Simulation summary

Sc2Fe2Ba3Ge2O5 (I4/mmm)
functional: r2SCAN meta-GGA
elastic shear modulus: 43 GPa
E-modulus: 109 GPa

Mn2Ni (Pnma), (100) surface
functional: r2SCAN meta-GGA
surface energy γ: 2.1 J/m²

CuFeO2 (cuprous ferrite) (P42/mmc)
functional: r2SCAN+U
calculated E_gap: 1.9 eV
measured: CuFeO2 (R-3m): band gap 1.5 eV (p-type)

P4S10 (phosphorus pentasulfide) (R3)
functional: r2SCAN+rVV10
total magnetic moment per atom: 0.0 μB per atom

CuFe16Ti4Hf3 (P-43m)
functional: r2SCAN meta-GGA
maximum atomic magnetic moment μ_max: 2.53 μB
saturation magnetization: 0.99 T
magnitude of the spin polarization at the Fermi level: 11 %

MnScC2 (Amm2)
functional: r2SCAN meta-GGA
remark: the magnetic order is undecided
maximum atomic magnetic moment μ_max: 2.27 μB
saturation magnetization: 0.00 T
magnitude of the spin polarization at the Fermi level: 0.00 %
energy gain of the FM state over the most stable alternative spin configuration: -3 meV per magnetic atom

V2P3 (Cmcm)
functional: r2SCAN+rVV10
calculated E_gap: 0.0 eV

TaAgSb2S6 (P21/c)
functional: r2SCAN+rVV10
mass density: 5.29 g/cm^3
decomposition energy (negative if stable): 30 meV atom⁻¹
energy of cohesion: 4.09 eV/atom

Bi2GeSe5 (P21/c)
functional: r2SCAN meta-GGA
formation energy from the elements: -0.4 eV/atom

Fe4Pd3Pt9 (R3m)
functional: r2SCAN meta-GGA
B_0: 233 GPa

InY3N4 (Cmcm)
functional: r2SCAN meta-GGA
mass density: 6.18 g/cm^3
decomposition energy (negative if stable): 54 meV atom⁻¹
energy of cohesion: 5.68 eV/atom

V2TiO4 (P-3m1)
functional: r2SCAN meta-GGA
energy of the FM state above the lowest magnetic order (collinear or noncollinear): 148 meV per magnetic atom

NiSi2O5 (Pbcn)
functional: r2SCAN+U
maximum atomic magnetic moment μ_max: 1.69 μB
saturation magnetization: 0.00 T
energy gain of the FM state over the most stable alternative spin configuration: -2 meV per magnetic atom

V2Si2O7 (P-1), double counting: following, bands: pbesol, kelvin: 600
functional: PBEsol+DMFT at 600 K
proportion of the DMFT states at the poorer bandgap edge belonging to one kind of magnetic ion: 89 %

ZrLuO3F (P21)
functional: AFQMC on the volume (with the RPA's size correction and r2SCAN's curve)
V_AFQMC: 12.11 Å3/atom

Ni5N (I4/m)
functional: r2SCAN meta-GGA
B_0: 211 GPa